Compound; Space group; System; Method; Remark; Result
ZB InP; -; substitutional S impurity at the P site, dopant-favourable growth limit, (Δμ_S, Δμ_P) = (-1.41, -0.71) eV with respect to the elements; r²SCAN+rVV10 with HSE06 band edges + a hydrogenic model with r²SCAN's band mass; not checked against measurements; E_form at the VBM (q = 0) 0.64 eV
In_6 supported on bare W₂N(001) with the tetragonal β-Mo₂N structure; -; no chemical reaction with the support; DFT (PBEsol); "the same calculation in r2SCAN+rVV10 missed its lab check; a larger cell may hold a lower, longer shape; the surface is metastable, as it has a lower form"; energy of the heaped or upright form less the flat-lying form 0.37 eV
the gas-phase dissociation CH2tBu → tBu + CH2; -; parent molecule: neopentyl radical; r²SCAN-D4//ωB97X-D3(BJ); not checked against measurements; bond dissociation energy at 0 K 3.71 eV
the reaction cyclo[C(CH2CH3)(SiCl3)CHCHCHCH]* → cyclo[C(CH2CH3)(SiCl2)CHCHCHCH]* + Cl* on Ru/Si-terminated CsCl-type RuSi(110); -; -; rev-vdW-DF2; -; "r(Si···Cl) of the scissile bond in the transition structure 2.15 Å; imaginary frequency of the transition state (magnitude, rigid slab) 79 cm-1; net charge on the adsorbate at the saddle point (Bader partitioning) -0.47 e; zero-point energy contribution to the forward activation barrier 0.01 eV"
single Cu adatom on diamond(111), with one H on each top C atom; -; -; rev-vdW-DF2; "the same calculation in r2SCAN+rVV10 missed its lab check on metal adatoms; a lower site between the capping atoms may have been missed"; E_ad, free-atom reference (negative for exothermic adsorption) -0.341 eV
AlHI* → AlH* + I* on Al/Sc-terminated Al₃Sc(111); -; -; rev-vdW-DF2; -; "r(Al···I) of the scissile bond in the transition structure 3.13 Å; imaginary frequency of the transition state (magnitude, rigid slab) 67 cm-1; net charge on the adsorbate at the saddle point (Bader partitioning) -0.63 e; zero-point energy contribution to the forward activation barrier -0.04 eV"
the aqueous equilibrium [MoF6(OH)]⁻ ⇌ [MoOF6]²⁻ + H⁺; -; -; LC-ωPBE-D3(BJ)/SMD//B3LYP-D4 with no outer waters and a literature proton hydration energy; "the same calculation in ωB97M-V/SMD missed its lab check; the method's mean absolute error on like measurements is 4.1 log units"; dissociation constant (pKa, 25 °C) -11.8
reaction Al(dmap)I* → AlI* + dmap* on Al-terminated θ-CuAl2(001); -; dmap: 1-dimethylamino-2-propoxide; harmonic transition-state theory on rev-vdW-DF2; "this method missed its lab check on barriers; DFT didn't follow the whole path"; "log10 k_fwd (s⁻¹) at 200 °C 0.4; log10 k_fwd (s⁻¹) at 300 °C 2.6; log10 k_fwd (s⁻¹) at 400 °C 4.1; log10 of the reverse rate constant in s⁻¹ at 300 °C, per site at unit coverages 4.9"
free-standing (100) slab of antipolar orthorhombic (Pbca) Hf₀.₅Zr₀.₅O₂ with 6 cation layers; -; indexed using lattice parameters 10.0, 5.2 and 5.1 Å, alternating planes of hafnium and zirconium, uptake of 2 H₂O per 27 Å² cell on each face; r²SCAN+rVV10; "not checked against measurements; sensitive to the arrangement of H; the k-mesh can miss a band edge"; EA (bulk band edge, mean of both faces) 2.87 eV
low quartz (SiO₂); -; substitutional C impurity at the Si site complexed with a substitutional C impurity at the Si site, charge +1, spin 1/2, about C1 symmetry, nucleus: Si with 4 O at 1.60 to 1.66 Å, 1.66 Å from the atom with the most spin; PBEsol on HSE06 geometries; -; net spin within the atom's Voronoi cell -0.003 electrons
Ag; Fm-3m; adsorbed atomic S on the (111) surface, unreconstructed, with the A step (close-packed, with a square microfacet), on the vicinal (557) surface with terraces 14.1 Å wide, one S per 8.6 Å of step, with S at the step, in an hcp hollow, bonded to 2 Ag of the step's edge and 1 Ag of the terrace; DFT (PBEsol); "not checked against measurements; on a coarse k-mesh; may be a saddle"; energy above the most favorable binding site at the step 0.28 eV
CH₃N(CH₃)CH₂C(CH₂)O adsorbed on the Cu (111) facet; -; -; rev-vdW-DF2; -; "shortest C–Cu bond length between adsorbate and surface 2.23 Å; shortest O–Cu bond length between adsorbate and surface 2.09 Å; shortest N–Cu bond length between adsorbate and surface 2.23 Å; maximum C-C bond length within the adsorbate 1.52 Å; C–O bond distance in the adsorbate 1.30 Å; C–N bond distance in the adsorbate 1.48 Å"